DFT results

AgNO3 (silver nitrate) (R-3c, no. 167), Hg_Ag, 1-in-6 replacement
functional: LDA
remark: doubtful: the moment doesn't fit the electron count, so bands are partly filled on this k-mesh
net spin moment of the cell: 0.798 μB
largest spin moment on one atom: 0.457 μB

Co3Ag2Cu3 (Cm, no. 8), Co_Ag^{×} (site 2 of 2), vs. pure elements, 24 atoms/cell
functional: HSE06
remark: doubtful: it includes the strain energy of another functional's geometry
formation energy: -1.05 eV

FeNi3P2 (C2/c), (110) surface, 13.5 Å film
functional: HSE12s
density of states within about 0.2 eV of the Fermi level: 0.178 states/eV per atom

In4Se3S (Imm2), neutral S-on-Se antisite (site 1 of 3), 32-atom cell
functional: r²SCAN+D3(BJ)
computed widest gap near the Fermi level: 0.921 eV
computed gap between filled and empty levels: 0.921 eV